First-principles data

Within PBEsol+D3(BJ), HgCd2SeTeS (C2) is found to have a volume of 28 Å³ per atom. Zr3S5Te (P3m1) (+3% strain along [11-20], no Poisson relaxation) was studied in HSE06+D3(BJ), where its theoretical band gap equals 0.0 eV. ZrRhBi (F-43m) was studied in DFT-PBEsol, where its lowest optical phonon at the zone centre (negative if imaginary) equals 160.9 cm⁻¹ and its birefringence (extraordinary less ordinary index) equals 0.000. Within HSE06@PBE, calcite-type GaBO3 (R-3c) (under uniaxial strain of -0.8% in the [0001] direction) is found to have a theoretical band gap of 6.1 eV. Sr5Te3SSe (Cm) was studied in DFT-PBEsol, where its mean distance from S to its 6 nearest neighbours equals 3.082 Å and its mean distance from Te to its 6 nearest neighbours equals 3.263 Å. AlB3P4 (R3m) was studied in DFT-PBEsol, where its elastic constant C33 equals 325.9 GPa, its elastic constant C44 equals 53.96 GPa, its Poisson's ratio (Hill average) equals 0.250, its Vickers hardness (empirical estimate) equals 11.29 GPa, its longitudinal speed of sound in a polycrystal equals 8.902 km/s and its transverse speed of sound in a polycrystal equals 5.139 km/s. Within DFT-PBEsol, NbZnF6 (P312) (remark: doubtful: a missing or small moment may come from starting with too little spin, or none) is found to have a density of states within about 0.2 eV of the Fermi level of 1.523 states/eV per atom. HgCaBr2 (R-3m) was studied in GLLB-SC, where its electron effective mass equals 0.53 electron masses.